Calculated properties

crystal & case & method & remark & result \\
\hline
Ge(100)-(2×1), with one OH and one H on each dimer, and every OH on the same side of the row & etch step (*Ge)2(*GeH)Ge(OH) + HF(g) + H2O(g) → (*Ge)2(*GeH)GeF + H2O(g) + H2O(g) (HF replacing OH, with H2O as the proton's relay), at a site where one Ge atom starts bonded to O at 1.80, Ge at 2.44, Ge at 2.45, Ge at 2.51 Å, 1.28 nm² cell & HSE06-D3(BJ)//r²SCAN+rVV10 & r2SCAN+rVV10 missed its lab check on barriers & activation barrier (from the adsorbed state) 0.62 eV; transition-state energy (relative to the separated reactants) -0.70 eV; reverse barrier (from the adsorbed products) 0.36 eV; overall barrier (largest rise from any state to a later one, desorption included) 1.08 eV \\
hydroxylated (0001) surface of α-Al₂O₃ with a bridging OH density of 15.3 nm⁻² & reaction O-H* + O-SiH2I* → (O)2SiH2* + HI (later ligand exchange; following O-H* + SiH2I2 → O-SiH2I* + HI; the grafted Si is bonded to one O of the surface), 1.37 nm² cell & RPBE//r²SCAN+rVV10 & r2SCAN+rVV10 missed its lab check on barriers; a lower path may exist; the products lie above the transition state; the saddle covers only part of the step & activation barrier 0.66 eV \\
methylated a-SiO₂ (SiOCH model) with 2.8 Si-CH₃ and 1.4 OH per nm² & reaction O-H* + GeCl4 → O-GeCl3* + HCl, 1.45 nm² cell & ωB97M-V//r²SCAN+rVV10 & r2SCAN+rVV10 missed its lab check on barriers; one patch of a glass that a learned potential made; the slab may have a lower form & activation barrier (from the adsorbed state) 1.21 eV; transition-state energy (relative to the separated reactants) 0.69 eV \\
clean AlN(0001) with N adatoms & reaction 2 N (adatoms) → N2(g) (desorption of a group V dimer) at two adatoms in neighbouring hollows (bare N and bare N), not counting the cost of moving one adatom there from the 2×2 pattern, 1.00 nm² cell & r²SCAN+rVV10 & not checked against measurements; its electronic state is in doubt; the products lie above the transition state; the saddle covers only part of the step & activation barrier 3.25 eV \\
clean (111) surface of bixbyite In₂O₃ & ligand transfer O* + NbF5 → O-NbF4* + F*, which hands F to a top In atom (originally bonded to 5 O), 1.78 nm² cell & ωB97M-V//r²SCAN+rVV10 & not checked against measurements; a higher saddle may lie on the way & activation barrier (from the adsorbed state) 1.05 eV; transition-state energy (relative to the separated reactants) -1.56 eV; reverse barrier 0.66 eV \\
stepped H-terminated 4H-SiC(0001) surface with bilayer-high steps & reaction NH2(g) + H* → NH3(g) (abstraction by a radical) at a surface C atom at a step's edge, 2.62 nm² cell & rev-vdW-DF2//r²SCAN+rVV10 & r2SCAN+rVV10 missed its lab check on barriers & activation barrier (from the adsorbed state) 0.10 eV; transition-state energy (relative to the separated reactants) -0.11 eV; reverse barrier (from the adsorbed products) 0.62 eV; overall barrier (largest rise from any state to a later one, desorption included) 0.24 eV \\
Si(100)-(2×1), with one H on each dimer atom & etch step (*Si)SiBr3 → *SiBr + SiBr2(g) (SiBr2 leaving; once the site has reacted with 2 HBr), 1.18 nm² cell & RPBE//r²SCAN+rVV10 & r2SCAN+rVV10 missed its lab check on barriers; the saddle may be that of another motion & activation barrier 1.13 eV; overall barrier (largest rise from any state to a later one, desorption included) 1.25 eV \\
clean Si(001)-2×1 capped by two atomic layers of Ge & reaction SiH4(g) → SiH3* + H* (dissociative adsorption) at the two atoms of one dimer (bare Ge and bare Ge), 2.36 nm² cell & HSE06-D3(BJ)//r²SCAN+rVV10 & r2SCAN+rVV10 missed its lab check on barriers & activation barrier (from the adsorbed state) 0.70 eV; transition-state energy (relative to the separated reactants) 0.27 eV; reverse barrier 1.87 eV; overall barrier (largest rise from any state to a later one) 0.70 eV \\
amorphous HfO₂ surface bearing 6.7 OH groups per nm² & reaction C2H2N3* + H* → triazole at a full inhibitor layer of 1,2,4-triazole (bound by triazole + OH* → C2H2N3* + H2O; 4.2 per nm²), 1.19 nm² cell & HSE06-D3(BJ)//r²SCAN+rVV10 & r2SCAN+rVV10 missed its lab check on layers' densities and losses; one patch of a glass that a learned potential made; other bonds change too & activation barrier 1.13 eV; reaction energy (to the adsorbed products) 0.28 eV; reaction energy (to the separated products) 1.89 eV; desorption energy of the gaseous product 1.60 eV \\
amorphous Si₃N₄ with surface densities of 4.3 NH₂ and 4.3 NH per nm² & reaction Mo(NMe2)4 → MoC8H24N4* (in which the surface's N-Si bond parts; Mo(NMe2)4 = tetrakis(dimethylamido)molybdenum), 1.16 nm² cell & ωB97M-V//r²SCAN+rVV10 & r2SCAN+rVV10 missed its lab check on barriers; a structure isn't fully relaxed; its edge-sharing tetrahedra may be unusually reactive; one patch of a glass that a learned potential made; the adsorbed and transition states count from slightly different forms of the surface; the slab has a lower form & activation barrier (from the adsorbed state) 1.42 eV \\
O-covered TiN(111) (1 ML O in the sites the next N layer would occupy), 1/3 of the O carrying H & reaction O-H* + HfI4 → O-HfI3* + HI, 0.93 nm² cell & r²SCAN+rVV10 & this method missed its lab check on barriers & activation barrier (from the adsorbed state) 0.69 eV; transition-state energy (relative to the separated reactants) -0.74 eV \\
amorphous SiO2 with one OH group to six Si (modelled as Si36O75H6) & reaction Si-O + HF → Si-F + H-O of one molecule with one Si-O bond, at the bond with the lowest transition state found & rev-vdW-DF2 on r²SCAN+rVV10 geometries & barely checked against measurements; the glass is a bond-switching model; probably about 0.2 eV too low, to judge by coupled cluster on molecules; the attacked bond doesn't fully break & activation barrier (from the molecule's lowest state beside the bond) 0.89 eV \\
amorphous Ta2O5 with 4.7 OH per nm² & reaction O-H* + SiMe2(NMe2)2 → O-SiMe2(NMe2)* + HNMe2 (SiMe2(NMe2)2 = bis(dimethylamino)dimethylsilane), 1.27 nm² cell & HSE06-D3(BJ)//r²SCAN+rVV10 & r2SCAN+rVV10 missed its lab check on barriers; a lower path may exist; one patch of a glass that a learned potential made; the saddle may be that of another motion; the slab has a lower form & activation barrier (from the adsorbed state) 0.52 eV; transition-state energy (relative to the separated reactants) -0.97 eV \\
clean InAs(001)-β2(2×4) & reaction AsH3(g) → AsH2* + H* (dissociative adsorption) at the two atoms of one dimer (bare As and bare As), the dimer is a top one, 2.96 nm² cell & HSE06-D3(BJ)//r²SCAN+rVV10 & r2SCAN+rVV10 missed its lab check on barriers; the saddle may be that of another motion & activation barrier (from an intermediate) 1.51 eV; transition-state energy (relative to the separated reactants) 0.55 eV; reverse barrier (from an intermediate) 1.55 eV \\
amorphous TiO₂ surface bearing 4.1 OH groups per nm² & reaction Hf(OiPr)4 → Hf(OiPr)3* + OiPr* (Hf(OiPr)4 = tetraisopropoxohafnium), 1.46 nm² cell & optB88-vdW//r²SCAN+rVV10 & r2SCAN+rVV10 missed its lab check on barriers; a lower path may exist; one patch of a glass that a learned potential made & activation barrier (from the adsorbed state) 0.73 eV; transition-state energy (relative to the separated reactants) -2.28 eV \\
hydroxylated tetragonal SrTiO3(001), SrO-ended, with 3.3 OH that bridge two Sr and 3.3 lattice OH per nm² & etch step HBr(g) → Br (on 2 Sr) + H (on 1 O) (HBr splitting its H-Br bond, starting over Sr and O), 1.21 nm² cell & r²SCAN+rVV10 & not checked against measurements; no saddle was found; the surface is metastable, as it has a lower form & activation barrier (from the start of the path) 0.00 eV \\
Mo (110), bare & reaction Ru(tmm)(CO)3 → Ru(tmm)(CO)2* + CO* (Ru(tmm)(CO)3 = tricarbonyl(trimethylenemethane)ruthenium), 1.12 nm² cell & RPBE//r²SCAN+rVV10 & r2SCAN+rVV10 missed its lab check on barriers; a lower path may exist; the adsorbed molecule has a nearly broken bond & activation barrier (from the adsorbed state) 0.37 eV \\
adsorbate-free Ge(001)-(2×1) & reaction As (adatom) + Ge (top layer) → As (top layer) + Ge (adatom) (an adatom's exchange into the top layer), 2.56 nm² cell & rev-vdW-DF2//r²SCAN+rVV10 & not checked against measurements & activation barrier 0.83 eV; reverse barrier 0.90 eV \\
bare Cu(111) & reaction C4H10O3P* + H2 → BuPO3H2 + H* at a full inhibitor layer of butylphosphonic acid (bound by BuPO3H2 → PC4H10O3* + ½ H2; 5.4 per nm²), 1.48 nm² cell & r²SCAN+rVV10 & this method missed its lab check on layers' densities and losses; includes a rearrangement of the surface; other bonds change too; the saddle may be that of another motion; the top comes before the co-reactant splits & activation barrier (from the adsorbed state) 0.92 eV \\
hydroxylated monoclinic ZrO₂(1̄11) with 4.5 bridging OH/nm² & reaction O-H* + O-Zr(NEtMe)3* → (O)2Zr(NEtMe)2* + HNEtMe (later ligand exchange; following O-H* + Zr(NEtMe)4 → O-Zr(NEtMe)3* + HNEtMe; the grafted Zr is bonded to two O of the surface), 1.33 nm² cell & HSE06-D3(BJ)//r²SCAN+rVV10 & r2SCAN+rVV10 missed its lab check on barriers & activation barrier 1.23 eV; reverse barrier (from the adsorbed products) 0.56 eV \\
amorphous Si₄₀O₇₀ cell representing SiOₓ at x = 1.75 & reaction Si-O + HF → Si-F + H-O of one molecule with one Si-O bond, at the bond with the lowest transition state found & rev-vdW-DF2 on r²SCAN+rVV10 geometries & barely checked against measurements; the glass is a bond-switching model; probably about 0.2 eV too low, to judge by coupled cluster on molecules & activation barrier (from the molecule's lowest state beside the bond) 0.60 eV \\
amorphous WO3 with 4.1 OH per nm² (a model of tungsten's native oxide) & reaction pyridine → C5H4N* + H* (by C-H scission), 1.46 nm² cell & rev-vdW-DF2//r²SCAN+rVV10 & r2SCAN+rVV10 missed its lab check on barriers; a lower path may exist; one patch of a glass that a learned potential made & activation barrier (from the adsorbed state) 2.58 eV; transition-state energy (relative to the separated reactants) 1.48 eV \\
W (110), bare & reaction NMe3 → C3H8N* + H* (by C-H scission; NMe3 = trimethylamine), 1.13 nm² cell & RPBE//r²SCAN+rVV10 & r2SCAN+rVV10 missed its lab check on barriers & activation barrier (from the adsorbed state) 0.70 eV; transition-state energy (relative to the separated reactants) 0.55 eV \\
Ti(0001) with 0.8 F per nm² on its terrace & etch step *Ti + *F → TiF(g) (the Ti is an adatom, and takes F from the terrace), 1.19 nm² cell & r²SCAN+rVV10 & not checked against measurements; a higher saddle may lie on the way; r2SCAN+rVV10's magnetism here may be an artefact & activation barrier 0.39 eV; reverse barrier (from the adsorbed products) 0.07 eV \\